## TaNb2Pd3 (P4/mmm)
HSE06 results
near-Fermi-level density of states (DOS, window half-width ≈ 0.2 eV): 0.631 states/eV per atom

## Y2IrSi (Amm2)
WC results
near-Fermi-level density of states (DOS, window half-width ≈ 0.2 eV): 0.680 states/eV per atom
avg. Fermi velocity vF: 3.136 10⁵ m/s

## MgAl (Pm-3m)
HSE06 results
near-Fermi-level density of states (DOS, window half-width ≈ 0.2 eV): 0.320 states/eV per atom
avg. Fermi velocity vF: 14.67 10⁵ m/s

## TaS (I4_1md)
r2SCAN+SOC results
near-Fermi-level density of states (DOS, window half-width ≈ 0.2 eV): 0.466 states/eV per atom
avg. Fermi velocity vF: 5.209 10⁵ m/s

## Pd4AuGaP (P4/mmm)
r2SCAN-L results
remark: doubtful
near-Fermi-level density of states (DOS, window half-width ≈ 0.2 eV): 0.389 states/eV per atom

## CaAgCuSi2 (I-4m2), at 6 GPa
LDA results
near-Fermi-level density of states (DOS, window half-width ≈ 0.2 eV): 0.256 states/eV per atom

## HfVGa (Imma)
r2SCAN+SOC results
near-Fermi-level density of states (DOS, window half-width ≈ 0.2 eV): 0.921 states/eV per atom

## Y2Ru2Zn (Immm), +2.4% shear, axes [010] and [100]
PBEsol results
near-Fermi-level density of states (DOS, window half-width ≈ 0.2 eV): 0.845 states/eV per atom
energy relative to the unstrained structure: 1.533 meV atom⁻¹
tangential stress: 1.081 GPa

## AgZnBi (C2/m)
AM05 results
near-Fermi-level density of states (DOS, window half-width ≈ 0.2 eV): 0.267 states/eV per atom

## RuPtCoNi5 (P4/mmm)
r2SCAN results
near-Fermi-level density of states (DOS, window half-width ≈ 0.2 eV): 1.037 states/eV per atom
spin polarization around the Fermi energy: -57.66 %
largest atomic spin magnetic moment: 2.114 Bohr magnetons

## L12 Pt3Ag (Pm-3m), +2% uniaxial strain along [110], other dimensions held
LAK results
near-Fermi-level density of states (DOS, window half-width ≈ 0.2 eV): 0.965 states/eV per atom
avg. Fermi velocity vF: 3.956 10⁵ m/s
energy relative to the unstrained structure: 4.479 meV atom⁻¹
uniaxial stress (tension positive): 4.074 GPa

## Ru2NiAl3 (P4/mmm)
r2SCAN results
near-Fermi-level density of states (DOS, window half-width ≈ 0.2 eV): 0.527 states/eV per atom

## La3Cd (Pm-3m)
AM05 results
remark: doubtful
near-Fermi-level density of states (DOS, window half-width ≈ 0.2 eV): 1.249 states/eV per atom
avg. Fermi velocity vF: 3.204 10⁵ m/s

## Ta5Si (R-3m)
HISS results
remark: doubtful: the cells may differ in a second way, such as a distortion that only some of them made, so their differences needn't come from the stated change
near-Fermi-level density of states (DOS, window half-width ≈ 0.2 eV): 0.317 states/eV per atom

## WRuIrRh (Pmmm), at the lattice parameters of WRuIrCo
mBEEF results
near-Fermi-level density of states (DOS, window half-width ≈ 0.2 eV): 0.372 states/eV per atom
avg. Fermi velocity vF: 6.525 10⁵ m/s

## Mg2Rh (I4/mcm)
r2SCAN results
near-Fermi-level density of states (DOS, window half-width ≈ 0.2 eV): 0.332 states/eV per atom
isotropically averaged Drude plasma energy: 5.875 eV
in-plane Drude plasma frequency: 6.375 eV
c-axis unscreened plasma energy: 4.719 eV
product of resistivity and electron mean free path, averaged over directions: 12.02 10⁻¹⁶ Ω m²
product of resistivity and electron mean free path in the ab plane: 10.29 10⁻¹⁶ Ω m²

## α-TiPd
LDA results
near-Fermi-level density of states (DOS, window half-width ≈ 0.2 eV): 1.155 states/eV per atom
avg. Fermi velocity vF: 2.971 10⁵ m/s

## NiAgIn4 (P4/mmm)
r2SCAN results
near-Fermi-level density of states (DOS, window half-width ≈ 0.2 eV): 0.351 states/eV per atom
isotropically averaged Drude plasma energy: 6.967 eV
in-plane Drude plasma frequency: 7.253 eV
c-axis unscreened plasma energy: 6.357 eV
product of resistivity and electron mean free path, averaged over directions: 11.08 10⁻¹⁶ Ω m²
product of resistivity and electron mean free path in the ab plane: 10.38 10⁻¹⁶ Ω m²

## ScCu2NiB (P4/mmm)
r2SCAN results
near-Fermi-level density of states (DOS, window half-width ≈ 0.2 eV): 0.491 states/eV per atom

## Sc2ZrIn (P4/mmm)
PBEsol results
near-Fermi-level density of states (DOS, window half-width ≈ 0.2 eV): 0.964 states/eV per atom
avg. Fermi velocity vF: 2.802 10⁵ m/s

## ZrNiCuZn (F-43m)
HISS results
near-Fermi-level density of states (DOS, window half-width ≈ 0.2 eV): 0.618 states/eV per atom
avg. Fermi velocity vF: 4.415 10⁵ m/s

## CaCu5 (F-43m)
HSE06 results
near-Fermi-level density of states (DOS, window half-width ≈ 0.2 eV): 0.405 states/eV per atom

## Pr2Fe3CuB4 (C222)
r2SCAN+SOC results
near-Fermi-level density of states (DOS, window half-width ≈ 0.2 eV): 0.581 states/eV per atom
largest atomic spin magnetic moment: 1.845 Bohr magnetons
largest single-atom μ_orb (magnitude): 0.432 Bohr magnetons

## MgY2Sc (P4/mmm)
r2SCAN results
near-Fermi-level density of states (DOS, window half-width ≈ 0.2 eV): 1.536 states/eV per atom
avg. Fermi velocity vF: 1.663 10⁵ m/s
isotropically averaged Drude plasma energy: 2.625 eV
in-plane Drude plasma frequency: 2.833 eV
c-axis unscreened plasma energy: 2.148 eV
product of resistivity and electron mean free path, averaged over directions: 15.63 10⁻¹⁶ Ω m²

## MgNiCu (Imma)
HSE06 results
near-Fermi-level density of states (DOS, window half-width ≈ 0.2 eV): 0.318 states/eV per atom

## EuCa2Zn2 (Cmmm)
HSE06 results
near-Fermi-level density of states (DOS, window half-width ≈ 0.2 eV): 0.652 states/eV per atom
spin polarization around the Fermi energy: 10.82 %
largest atomic spin magnetic moment: 7.108 Bohr magnetons

## Cu3P (P6_3/mmc)
LDA results
near-Fermi-level density of states (DOS, window half-width ≈ 0.2 eV): 0.078 states/eV per atom

## MoPt3Al2 (P4/mmm), at the lattice parameters of MoRh3Al2
WC results
near-Fermi-level density of states (DOS, window half-width ≈ 0.2 eV): 0.638 states/eV per atom

## V2Ti2CN (Pm)
WC results
near-Fermi-level density of states (DOS, window half-width ≈ 0.2 eV): 0.600 states/eV per atom

## BaCaSnBi (Pmmm)
HSE06 results
near-Fermi-level density of states (DOS, window half-width ≈ 0.2 eV): 0.409 states/eV per atom
avg. Fermi velocity vF: 8.888 10⁵ m/s

## Ti2Ni (I4/mmm), under biaxial strain of +1.2% in the (001) plane
HISS results
near-Fermi-level density of states (DOS, window half-width ≈ 0.2 eV): 0.490 states/eV per atom
avg. Fermi velocity vF: 5.277 10⁵ m/s
energy relative to the unstrained structure: 2.136 meV atom⁻¹
mean in-plane stress σ∥ (positive = tensile): 2.138 GPa

## MgYCu2Ga2 (P-3m1)
r2SCAN+rVV10 results
near-Fermi-level density of states (DOS, window half-width ≈ 0.2 eV): 0.450 states/eV per atom